Computed values

At the PET-OMat-S (machine-learned potential) level, ZnRu₃N (space group Pm3̄m, #221) (remark: without LO-TO splitting) shows a highest Γ-point phonon frequency of 343 cm⁻¹.
According to PET-OMAD-S (machine-learned potential), K₄P₃Cl₃ (space group Cm, #8) (remark: doubtful: it relaxed to a cell whose proportions differ from the given one's by over 8%; without LO-TO splitting) has a highest Γ-point phonon frequency of 813 cm⁻¹.